First-principles data

Y2C3N6 (space group R-3c, no. 167) was studied in DD-r2SCANH with spin-orbit coupling, where its computed bandgap energy equals 6.5 eV.
The (30-1) surface of Cu2ZnSiTe2S2 (space group C2) was studied in DFT (r2SCAN), where its E_surf equals 0.4 J/m².
Within derived from displacements and Berry phases for the dielectric response (r2SCAN+U), V2Ni3O8 (space group Cmce, no. 64) is found to have a mean infrared-active phonon frequency of 362 cm⁻¹.
MoHgO4 (space group P2/c, no. 13) was studied in hybrid DFT (HSE06), where its computed bandgap energy equals 2.9 eV.
ZnSrSe2 (space group P-4m2, no. 115) was studied in r2SCAN+rVV10, where its magnetic moment equals 0.0 μ_B/atom.
Within DFT (r2SCAN), TbNd6Te8 (space group Fm-3m, no. 225) (remark: 4f moments left out) is found to have a magnetic moment of 0.0 μ_B/atom.
Within DFT (r2SCAN), a (001)-oriented surface of CoGeS (space group Pbca, no. 61) (nonmagnetic calculation) is found to have an E_surf of 0.8 J/m².
sinhalite (AlMgBO4) was studied in DFT (r2SCAN), where its D_calc equals 3.46 g/cm^3, its signed distance to the hull of all other phases (positive above) equals -12 meV per atom and its E_coh equals 6.29 eV atom⁻¹. In experiments on it, the density is 3.45 g/cm³ (sinhalite, single crystal, 298 K, natural gem).
Within r2SCAN+U, GdY3V4O16 (space group C222) (remark: the magnetic order is undecided) is found to have a magnetic moment of 0.3 μ_B/atom.
Within PBEsol, with HSE06's band energies, CdAlSbTe (space group R3m) is found to have a hole mobility weighted by the density-of-states effective mass to the power 3/2 of 71 cm² V⁻¹ s⁻¹ and a hole mobility perpendicular to the c axis in a tetragonal, trigonal or hexagonal crystal of 430 cm² V⁻¹ s⁻¹.
Within hybrid DFT (HSE06), ordered In0.5Al0.5Sb (space group I-42d, no. 122) is found to have a V/N of 32 Å³/atom.
Within DFT (r2SCAN), Ta3N5 (space group Cmcm) is found to have a magnetic moment of 0.0 μ_B/atom.
MoLaO3 (space group Pnma, no. 62) was studied in r2SCAN+U, where its phonon mean free path at 50% cumulative lattice thermal conductivity at room temperature (BTE, r2SCAN+U) equals 41.5 nm and its four-phonon scattering fraction for heat-carrying modes at room temperature from the Boltzmann transport equation with r2SCAN+U equals 8.3 %.
Within G0W0 from r2SCAN, Zr2As3Se (space group P4mm, no. 99) is found to have a τ_e at 2 eV (G₀W₀) of 10.7 fs, an electron inelastic mean free path λ at 2 eV in the G0W0 approximation of 3.6 nm, an electron inelastic mean free path λ at 5 eV in the G0W0 approximation of 0.8 nm, a hot-hole lifetime at 2 eV (G0W0) of 17.4 fs and an inelastic mean free path (IMFP) of 2 eV holes from G₀W₀ of 5.8 nm.
Ti5La4Te3O24 (space group P1, no. 1) was studied in r2SCANh, where its electronic dielectric constant equals 4.25, its min. optical phonon freq. (Γ point) equals 57 cm⁻¹ and its ω_max(Γ) with LO–TO splitting equals 833 cm⁻¹.
GeSbTe3 (space group R3m, no. 160) was studied in vdW-DF-cx, where its magnetic moment equals 0.0 μ_B/atom.
Within Boltzmann equation in the hybrid HSE06, SrGe2O5 (space group Pbam, no. 55) is found to have a HSE06 coherence fraction κ_C/(κ_P + κ_C) at room temperature of 5.78 %, a ratio of maximum to minimum directional lattice thermal conductivity at room temperature from the Boltzmann transport equation with HSE06 of 1.54, a HSE06 Boltzmann-transport lattice thermal conductivity κ_l along the poorest-conducting direction at room temperature of 7.56 W/(m K), a HSE06 average phonon linewidth-to-frequency ratio at room temperature of 1.5 % and a HSE06-BTE ⟨κ_l⟩ at room temperature of 9.25 W/(m K).
MoNbS4 (space group Pm, no. 6) was studied in r2SCAN, for the best-conducting or the mean polarisation, where its lowest plasmon resonance energy (max-conductivity or avg. polarization) equals 0.90 eV.
In2Sr3 (space group I4/mmm, no. 139) was studied in r2SCAN+rVV10, where its bulk elastic modulus equals 24 GPa.
CrBaTeO6 (space group C2, no. 5) was studied in hybrid DFT (HSE06) (remark: without scattering by spins), where its κ_ph(300 K) along a from HSE06 Boltzmann transport calculations equals 3.47 W/(m K), its κ_L along b at room temperature (BTE, HSE06) equals 3.49 W/(m K), its lattice part of the thermal conductivity parallel to c at room temperature (Boltzmann transport theory, HSE06 hybrid DFT) equals 2.08 W/(m K), its average isotopically pure lattice thermal conductivity at room temperature (BTE, HSE06) equals 3.02 W/(m K) and its HSE06 BTE lattice thermal conductivity κ_L in the best-conducting direction at room temperature equals 3.49 W/(m K).
Within r2SCAN+rVV10, Bi2YLi3 (space group P-3m1, no. 164) is found to have a V/N of 22 Å³/atom.
Within HSEsol, SnCdP2 chalcopyrite is found to have a static ε_r of 12. As measured, it has a static permittivity of 11.8 (chalcopyrite, 300 K, unpolarized, infrared).
CuPt-ordered GaAs0.5P0.5 was studied in HSE06+D3, where its static ε_r equals 11.
ordered Ga0.5Al0.5N (space group Pna21, no. 33) was studied in HISS, where its band gap calculated with HISS equals 5.32 eV and its computed difference between the lowest direct and fundamental band gaps (E_dir − E_g) in HISS equals 0.00 eV.
A (010)-oriented surface of Zr2Hf2C3 (space group C2/c, no. 15) was studied in DFT (r2SCAN), where its workfunction equals 3.1 eV.
Hf4MgN5 (space group I4/m, no. 87) (wavelength: 633, thickness: 10) was studied in DFT-PBEsol, where its minimum plasma energy over polarizations equals 5.35 eV, its principal plasma energy ratio ħω_p,mid/ħω_p,max equals 0.70, its width of the transparency window above the lowest plasmon equals 0.56 eV, its reflectivity R(λ = 633 nm) equals 79 %, its LSPR quality factor −ε′/ε″ (λ = 633 nm) equals 1.98 and its L* value equals 86.
ordered Cd0.8Zn0.2Te (space group I-4, no. 82) was studied in r2SCAN+rVV10, where its D_calc equals 5.77 g/cm^3, its signed distance to the hull of all other phases (positive above) equals 3 meV per atom and its E_coh equals 2.47 eV atom⁻¹.
ottemannite Sn2S3 was studied in derived from AMSET without the carriers' screening of phonons (r2SCAN's bands fitted to HSE06's, with spin-orbit coupling), and from the phonons' Boltzmann equation (r2SCAN+rVV10), where its figure of merit zT at 600 K and optimal hole doping, with κ_l scaled from its 300 K value equals 0.3.
Mg4NaP3 (space group R-3m, no. 166) was studied in hybrid DFT (HSE06), where its computed E_g (direct) equals 2.31 eV.
Within Boltzmann equation in r2SCAN+U, PtCu2Y2Sr2BaO10 (space group Cm, no. 8) (remark: without scattering by spins) is found to have a ratio of κ_ph along the most conductive direction to that along the least conductive (300 K, Boltzmann equation, r²SCAN+U) of 1.49, a smallest principal value of the lattice thermal conductivity tensor at room temperature from the Boltzmann transport equation with r²SCAN+U of 1.74 W/(m K) and an average κ_lat (r2SCAN+U, 300 K) of 2.29 W/(m K).
CuPt2Se4 (space group P2/m) (temperature: 300, mass of: Cu, mass: 200.0) was studied in Boltzmann equation in r2SCAN+rVV10, with Cu's mass set to 200 (remark: without scattering by electrons), where its κ_L along b at room temperature (r2SCAN, phonon BTE, modified mass for one element) equals 5.45 W/(m K) and its lattice thermal conductivity along the c axis at room temperature (BTE, r2SCAN, one element's mass modified) equals 4.52 W/(m K).
Within r2SCAN+rVV10, Sn12SrNa10 (space group I-43m, no. 217) is found to have a bulk elastic modulus of 24 GPa.